Crystal & Symmetry & Case & Functional & Remark & Result \\
\hline
Sc4IrNiCu2 & R-3m & neutral Sc-on-Cu antisite, 32-atom cell & PBEsol & - & electronic DOS in a window of about ±0.4 eV centered on the Fermi energy 0.754 states/eV per atom \\
o-MAX AlC2Mo2Ti & - & substitutional vanadium impurity at the Mo site, 6.25% V & LDA & doubtful: the average over energy may be far from the value at the Fermi level itself, and can even change the other way & electronic DOS in a window of about ±0.4 eV centered on the Fermi energy 0.449 states/eV per atom \\
CoHfNiSi3 & R3m, no. 160 & Al(Ni) defect, 1 in 4 & PBEsol & - & electronic DOS in a window of about ±0.4 eV centered on the Fermi energy 0.431 states/eV per atom \\
NbMo17C9 & Cm & - & r2SCAN-L & - & electronic DOS in a window of about ±0.4 eV centered on the Fermi energy 0.642 states/eV per atom \\
Al5Mo & P6322, no. 182 & - & r2SCAN+rVV10 & - & electronic DOS in a window of about ±0.4 eV centered on the Fermi energy 0.182 states/eV per atom \\
Co3Rh & P63/mmc, no. 194 & neutral Rh(Co) defect, 24-atom cell & PBEsol & - & electronic DOS in a window of about ±0.4 eV centered on the Fermi energy 1.232 states/eV per atom; near-E_F spin polarization -6.18 %; net μ_spin per cell 31.38 Bohr magnetons; maximum site-projected spin moment 1.694 Bohr magnetons \\
Y2PTe & R-3m & neutral P vacancy, 28-atom cell & r2SCAN & - & electronic DOS in a window of about ±0.4 eV centered on the Fermi energy 0.379 states/eV per atom \\
Al3Sb3Ti10 & P-62m, no. 189 & neutral V(Sb) defect, 32-atom cell & PBEsol & - & electronic DOS in a window of about ±0.4 eV centered on the Fermi energy 1.018 states/eV per atom \\
Mg2PdZn5 & I4/mmm, no. 139 & neutral V(Pd) defect, 32-atom cell & r2SCAN & - & electronic DOS in a window of about ±0.4 eV centered on the Fermi energy 0.300 states/eV per atom \\
Co4Sb12Sn & Im-3, no. 204 & neutral Sb(Co) defect, 34-atom cell & LDA & - & electronic DOS in a window of about ±0.4 eV centered on the Fermi energy 0.433 states/eV per atom \\
ScHfZr6 & P-6m2 & W substituting for Zr (site 1 of 2), 1 in 18 & HSE06 & - & electronic DOS in a window of about ±0.4 eV centered on the Fermi energy 0.631 states/eV per atom \\
IrPd3Pt4 & C2/m, no. 12 & neutral Pd(Ir) defect, 32-atom cell & mBEEF & - & electronic DOS in a window of about ±0.4 eV centered on the Fermi energy 1.444 states/eV per atom \\
cubic Laves phase Co2Ta & - & - & OFR2 & - & electronic DOS in a window of about ±0.4 eV centered on the Fermi energy 1.442 states/eV per atom; near-E_F spin polarization -16.97 %; maximum site-projected spin moment 0.406 Bohr magnetons \\
Y8ZnP3Te4 & R-3m & - & r2SCAN+SOC & - & electronic DOS in a window of about ±0.4 eV centered on the Fermi energy 0.401 states/eV per atom \\
N5TaW4 & P-6m2, no. 187 & neutral V(N) defect (site 3 of 3), 40-atom cell & HSEsol & - & electronic DOS in a window of about ±0.4 eV centered on the Fermi energy 0.339 states/eV per atom \\
ScZrSi & P4/nmm & neutral O interstitial, 24-atom cell & r2SCAN & - & electronic DOS in a window of about ±0.4 eV centered on the Fermi energy 0.631 states/eV per atom \\